Simulation summary

ordered FeSe$_{0.5}$S$_{0.5}$ [Pmc2$_1$] | GGA-PBEsol | enthalpy of formation -0.31 eV per atom
1T-titanium(IV) selenide | r²SCAN (remark: doubtful: it includes the strain energy of another functional's geometry) | enthalpy of formation -1.27 eV per atom
CdZn5O6 [Cm] | MACE-MPA-0 (machine-learned potential) | enthalpy of formation -1.48 eV per atom
TaWN$_2$ [Amm2] | GGA-PBEsol | enthalpy of formation -0.83 eV per atom
Hf$_2$Au$_3$In$_3$ [Amm2] | GGA-PBE (remark: doubtful: it includes the strain energy of another functional's geometry) | enthalpy of formation -0.21 eV per atom
Ta$_2$NbSi$_6$ [C222] | optB86b-vdW (remark: doubtful: it includes the strain energy of another functional's geometry) | enthalpy of formation -0.49 eV per atom
InBNP [P$\bar{6}$m2] | rVV10 | enthalpy of formation 0.37 eV per atom
TiNbO$_4$ [I$\bar{4}$m2] | r²SCAN | enthalpy of formation -3.07 eV per atom
NaBa$_4$Sb$_3$O [I4/mcm] | GGA-PBE | enthalpy of formation -1.33 eV per atom
AuHgPbP$_2$ [Cm] | PET-MAD-S 1.6 (machine-learned potential) | enthalpy of formation -0.03 eV per atom
Ge$_2$BiSbTe$_5$ [Cm] | rev-vdW-DF2 | enthalpy of formation -0.10 eV per atom
TiSi$_2$ (titanium disilicide) [Fm$\bar{3}$m] | GGA-PBEsol | enthalpy of formation 0.09 eV per atom; vs experiment: TiSi2 (orthorhombic, Fddd): formation enthalpy = -42.9 kcal/mol
MgTiO$_3$ (magnesium metatitanate) [R3m] | vdW-DF-cx (remark: doubtful: it includes the strain energy of another functional's geometry) | enthalpy of formation -2.88 eV per atom; vs experiment: MgTiO3 (R-3): formation enthalpy = -1572.6 kJ/mol (298.15 K, solution calorimetry)
MgMn$_3$Te$_4$ [P$\bar{4}$m2] | SevenNet-0 (machine-learned potential) | enthalpy of formation -0.30 eV per atom
InGaAlN$_3$ [P3m1] | LDA (remark: doubtful: it includes the strain energy of another functional's geometry) | enthalpy of formation -0.96 eV per atom
V$_3$Co$_3$AsP [C2] | GGA-PBE | enthalpy of formation -0.40 eV per atom